Compound & Symmetry & Method & Remark & Bulk modulus [GPa] \\
\hline
Cu$_{2}$GaY$_{4}$Zn & R$\bar{3}$m, #166 & DFT-PBEsol & - & 73 \\
Bi$_{3}$Ca$_{7}$O$_{2}$ & I4/mmm, #139 & MACE-MPA-0 (machine-learned potential) & - & 40 \\
NaMg5 & P6/mmm & vdW-DF3-opt2 & - & 25 \\
Fr2NaLiS2 & P-4m2 & DFT-PBEsol & - & 23 \\
Fe$_{3}$IrN & Pm$\bar{3}$m, #221 & PET-OMat-S (machine-learned potential) & - & 161 \\
Ba$_{2}$CoNiSb$_{2}$ & P$\bar{6}$m2, #187 & MACE-MPA-0 (machine-learned potential) & - & 45 \\
ReNiZn4Cd2 & P4/mmm & MACE-MPA-0 (machine-learned potential) & - & 116 \\
AgSbSe2 & R-3m & DFT (r2SCAN) & - & 65 \\
HfRu$_{2}$Ti$_{2}$V$_{2}$Zr & P$\bar{4}$m2, #115 & DFT (r2SCAN) & not the ground state; doubtful & 156 \\
FePd$_{2}$Zr & I4/mmm, #139 & DFT (r2SCAN) & - & 161 \\
AsBi$_{2}$PSc$_{4}$ & P2/m, #10 & MACE-MPA-0 (machine-learned potential) & - & 76 \\
Al$_{2}$AsBN$_{2}$ & P3m1, #156 & SevenNet-0 (machine-learned potential) & - & 158 \\
Co$_{6}$FePt$_{2}$ & C2/m, #12 & MACE-MPA-0 (machine-learned potential) & - & 200 \\
F$_{8}$SnSr$_{2}$ & C2/m, #12 & PET-MAD-S 1.6+D3(BJ) (machine-learned potential) & - & 61 \\
Mg3SnGe5P6 & Cm & PET-OMat-S (machine-learned potential) & - & 47 \\
AsFe$_{3}$ & P6$_{3}$/mmc, #194 & DFT (r2SCAN) & - & 139 \\
B$_{2}$CSc & Pmma, #51 & PET-OMat-S (machine-learned potential) & - & 171 \\
ZrTiNi2Si2 & R3m & DFT (r2SCAN) & - & 162 \\
C$_{7}$H$_{8}$O$_{2}$Te & P$\bar{1}$, #2 & MACE-MPA-0+D3(BJ) (machine-learned potential) & doubtful: it relaxed to a cell whose proportions differ from the given one's by over 8% & 14 \\
CuIr$_{10}$Pd & P$\bar{6}$m2, #187 & MACE-MPA-0 (machine-learned potential) & - & 330 \\
SeTe$_{7}$Zn$_{8}$ & Pmm2, #25 & DFT (r2SCAN) & - & 51 \\
RaAs2O6 & P-31m & hybrid DFT (HSE06) & - & 120 \\
FeNi$_{4}$Pt$_{3}$ & Pmm2, #25 & MACE-MPA-0 (machine-learned potential) & - & 215 \\
ScNbMnFe & F-43m & PET-OMat-S (machine-learned potential) & - & 155 \\